DFT results

r2SCAN meta-GGA gives glide on (111) with slip vector 1/2[1-10] in ZnS [F-43m] (shuffle-set slip, 10×10²⁰ valence-band holes per cubic centimeter) (remark: not checked against measurements) a γ_usf with in-plane atomic positions held fixed and relaxation along the plane normal of 945 mJ/m², a position of the unstable stacking fault as a fraction of the slip vector (normal relaxation only) of 0.5 and a theoretical shear strength from the maximum slope of the γ-surface slip path, with relaxation only perpendicular to the slip plane of 8.40 GPa. RPBE on r2SCAN geometries gives [001](100) slip in Ta [Im-3m] (remark: not checked against measurements) a γ_usf with in-plane atomic positions held fixed and relaxation along the plane normal of 2323 mJ/m². LDA on r2SCAN geometries predicts that slip by [100] on (010) in PtGe [Pnma] (between atomic planes 1.86 Å apart, axes b < a < c) (remark: not checked against measurements) has a γ_usf with in-plane atomic positions held fixed and relaxation along the plane normal of 1720 mJ/m². LDA on r2SCAN geometries predicts that slip by 1/6[11-2] on (111) in CdTe [F-43m] (in the glide set, under 3% tensile strain along the plane's normal, counting the work against that constant stress) (remark: not checked against measurements) has a γ_usf with in-plane atomic positions held fixed and relaxation along the plane normal of 529 mJ/m² and a generalised stacking fault energy at complete slip, with relaxation restricted to the normal direction of 14.1 mJ/m². LDA on r2SCAN geometries gives slip by [001] on (110) in RuAl [Pm-3m] (remark: not checked against measurements; the true top may lie between two points) an unstable SFE with both in-plane and out-of-plane relaxation of 1059 mJ/m². HSE06 on r2SCAN geometries predicts that glide on (110) with slip vector 1/2[1-10] in PbS [Fm-3m] (remark: not checked against measurements; the crystal is soft or unstable, so it depends on the cell's height) has a γ_usf with in-plane atomic positions held fixed and relaxation along the plane normal of 310 mJ/m². LDA on r2SCAN geometries predicts that glide on (111) with slip vector 1/2[1-10] in TiN [Fm-3m] (remark: not checked against measurements) has an unstable SFE with both in-plane and out-of-plane relaxation of 1766 mJ/m². PBEsol on r2SCAN geometries predicts that glide on (10-10) with slip vector 1/3[-12-10] in ZnO [P63mc] (d = 1.87 Å between the planes either side of the cut, ne = 10×10²⁰ cm^-3) (remark: not checked against measurements) has a γ_usf with in-plane atomic positions held fixed and relaxation along the plane normal of 1065 mJ/m². PBEsol on r2SCAN geometries predicts that glide on (0001) with slip vector 1/3[2-1-10] in SiC [P63mc] (shuffle set of the 4H polytype, in-plane lattice parameter reduced biaxially by 2%) (remark: not checked against measurements) has a γ_usf with in-plane atomic positions held fixed and relaxation along the plane normal of 3804 mJ/m². HSE06 on r2SCAN geometries gives glide on (111) with slip vector 1/2[1-10] in AlAs [F-43m] (shuffle-set slip, εzz = −3% (z along the slip-plane normal), with the work term for the corresponding constant stress) (remark: not checked against measurements) an unstable SFE with both in-plane and out-of-plane relaxation of 1065 mJ/m². r2SCAN meta-GGA predicts that glide on (111) with slip vector 1/2[1-10] in GaP [F-43m] (shuffle set, normal strain of +3% (positive = tensile), energies as enthalpies at that constant normal stress) (remark: not checked against measurements) has a γ_usf with in-plane atomic positions held fixed and relaxation along the plane normal of 1540 mJ/m², a position of the unstable stacking fault as a fraction of the slip vector (normal relaxation only) of 0.5 and a theoretical shear strength from the maximum slope of the γ-surface slip path, with relaxation only perpendicular to the slip plane of 13.24 GPa. r2SCAN meta-GGA gives glide on (0001) with slip vector 1/3[2-1-10] in Os [P63/mmc] (remark: not checked against measurements) an unstable SFE with both in-plane and out-of-plane relaxation of 1359 mJ/m² and a normalized displacement at the GSFE curve maximum, with sideways relaxation also allowed of 0.28.